Simulation summary

A C atom (in C2H5; bonded to 2 H and C, and to Si of the surface) of reacted C2H4 (turned into C2H5 (with H from the slab, on Si)) on H/Si(110) (1 ML, one H on each top Si) (adsorbate coverage of 0.80 per nm²) was studied in r2SCAN ΔSCF on r2SCAN+rVV10 geometries (remark: other products may be lower), where its C 1s BE (vs. E_vac of the adsorbate-free surface, one-point calibration to experiment) equals 288.57 eV.

Within transition-state theory on r2SCAN+rVV10, the reaction [C2H3O2]* + MoOCl4 → Cl* + [C2H3O2]MoOCl3* at a full inhibitor layer of acetic acid (bound by AcOH → C2H3O2* + ½ H2; 7.4 per nm²) on bare W(110) surface (1.48 nm² surface unit cell, gas-phase pressure of 10 Pa) (remark: not checked against measurements; each molecule is taken to wait as the bound ion; from a constrained structure, not a true saddle; its electronic state is in doubt; the adsorbed precursor is ionized, so this holds only at about one per cell; the final products' energy is unknown; with estimated vibrations) is found to have a base-10 logarithm of the per-site net rate in s⁻¹ at 250 °C, assuming no competing reactions of -28.7, a base-10 logarithm of the per-site net rate in s⁻¹ at 400 °C, assuming no competing reactions of -19.7 and a base-10 logarithm of the per-site net rate in s⁻¹ at 550 °C, assuming no competing reactions of -14.1.

WCl5 adsorbed on pristine TiN(100) (1.16 nm² supercell) was studied in rev-vdW-DF2//r2SCAN+rVV10 (remark: not checked against measurements), where its ΔE_ads for the molecularly adsorbed state (negative = stable) equals -5.18 eV.

Within PBEsol on r2SCAN+rVV10 geometries, anatase TiO2 with 1 Lu for Ti and 1 Ta for Ti in 8 formula units (lowest arrangement found, stress-free, space group P2, the ideal anatase cell's axes a ≤ b) (remark: not checked against measurements; its symmetry isn't settled) is found to have a ⟨Z*_aa⟩ of Ti of 6.49 e, a mean Ti BEC along b of 6.49 e, an average c-axis Born charge of titanium of 5.32 e, a ⟨Z*_aa⟩ of Lu of 4.14 e, a mean Lu BEC along b of 4.14 e and an average c-axis Born charge of lutetium of 4.35 e.

Reacted BF3 (split into BF2 (on O) and F (on Si)) on a-SiO2 with OH coverage of 4.1 nm⁻² (adsorbate coverage of 0.69 per nm²) was studied in r2SCAN on r2SCAN+rVV10 geometries (remark: one small patch, and a learned potential made the glass; the surface is metastable, as it has a lower form; other products may be lower), where its change in the vacuum energy level from the adsorbate-free to the adsorbate-covered surface equals -0.06 eV.

Within HSE06 ΔSCF on r2SCAN geometries, an O atom (neighbours Zn at 1.93 Å (which has 4 O), Zn at 1.98 Å (4 O), Zn at 2.00 Å (4 O), In at 2.11 Å (5 O); 2.29 Å from the defect) at an O vacancy (charge +2; the missing O was bonded to 1 Ga and 3 Zn; nearest metals Ga at 1.8 Å, Zn at 2.0 Å, Zn at 2.2 Å, Zn at 2.7 Å and In at 3.6 Å) in In-Ga-Zn oxide (amorphous, 2:1:2 metal atomic ratio) (remark: not checked against measurements; a learned potential made the glass; without the cell's charged background, about 0.2 eV higher per unit of positive charge) is found to have a ΔBE(O 1s) relative to the O mean in the defect-free film of 0.36 eV.

Within DFT-HSE06, H_i in a-InGaZnO4 (quench rate 3 K/ps) (mean across sites) (remark: a learned potential made the glass; not checked against measurements; in r2SCAN it would probably ionise first at some sites) is found to have a lowest barrier for a single H hop between metal atoms, charge state -1 of 0.69 eV.

Within PBE0-D3(BJ)/SMD//B3LYP-D4 with no outer waters, the aqueous conversion of [Cu(C7H5O2)(H2O)2] (T-shaped, singlet, ligand bound by 1 carboxyl O) to [Cu(C7H5O2)(H2O)3] (seesaw, singlet, ligand bound by 1 carboxyl O) (balanced by liquid water; ligand, in any protonation state: benzoate) (remark: not checked against measurements) is found to have a change in standard Gibbs free energy at 25 °C of 8.5 kJ/mol.

Yb in place of Al at the 180° domain wall on (10-10) in wurtzite AlN (the zigzag inversion boundary IDB*, charge 0, one defect per 185 Å² of wall, wall moving held flat) was studied in LDA on r2SCAN+rVV10 geometries (remark: not checked against measurements), where its ΔE‡ of the domain-wall step through the defect, easier direction equals 5.710 eV, its ΔE‡ of the domain-wall step through the defect, harder direction equals 5.857 eV, its overall activation energy for the domain wall to cross the defect, easier direction equals 5.864 eV, its overall energy barrier for the domain wall to pass the defect, harder direction equals 5.865 eV and its energy barrier for moving the defect-free domain wall over the same wall area equals 5.791 eV.

Ti(CH3NCH2)(N(CH3)2) adsorbed on Al-terminated γ-TiAl(110) was studied in rev-vdW-DF2 (remark: this method missed its lab check), where its formation energy (reference phases: Ti(s), CH4(g), NH3(g), H2(g)) equals 1.38 eV.

gaseous Mo(EtCp)H2⁺ (triplet, rearranged, cation of: (ethylcyclopentadienyl)dihydridomolybdenum) was studied in ωB97X-D3(BJ), where its ZPE correction equals 4.263 eV.

Within DFT-r2SCAN, θ-CuAl2 with Ti substituted on Al sites at the (112)[1-10] symmetric tilt grain boundary (X_Al substitutional at the GB, distance to GB plane 3.1 Å, one X atom per 0.83 nm²) (remark: not checked against measurements) is found to have a segregation energy relative to a substitutional site in bulk CuAl2 (negative = favorable segregation) of -0.15 eV.

Within HSE06-D3(BJ)//r2SCAN+rVV10, the reaction CH3* → CH3(g) (desorption of a radical) at a surface N adatom on 2×2-reconstructed GaN(0001) with N adatoms and H termination outside the reaction site (H bonded to a neighbouring Ga, A = 1.05 nm² per cell) (remark: not checked against measurements) is found to have an E_desorption of 4.09 eV.

Within PBE0-D3(BJ)//ωB97X-D3(BJ), the gas-phase dissociative electron attachment e⁻ + Ir(acac)(cod) → Ir(acac)⁻ + cod (acac: acetylacetonato, cod: 1,5-cyclooctadiene) (remark: not checked against measurements; a ground state's spin is unsure) is found to have a minimum energy thermochemically required for the reaction at 0 K of 4.54 eV.

Within r2SCAN on r2SCAN+rVV10 geometries, a C atom (bonded to O and 2 C) of intact adsorbed acetylacetone (enol) on O-covered Ir(111) (0.25 ML, fcc sites, 2×2) (adsorbate coverage of 0.98 per nm²) (remark: a bond of the surface opens) is found to have a Bader charge on C in the ground state of 0.89 e, a Bader charge on C in the core-hole state, including the charge of the hole of -0.23 e and a ΔN_Bader of the adsorbate (core-hole state minus ground state, overestimates charge transfer) of 0.83.

Within optB88-vdW//rev-vdW-DF2, MoO2(a) → MoO(a) + O(a) on the Mo(110) surface with a preadsorbed oxygen density of 10.7 atoms/nm² (surface cell area 1.12 nm²) (remark: this method puts whole depositions too far uphill; the layer rearranges into a higher form than its reference, and a lower one may exist; an adsorbed state may be short-lived; the layer has a lower arrangement that the search missed) is found to have a Δ_rE for separately adsorbed species of -0.61 eV.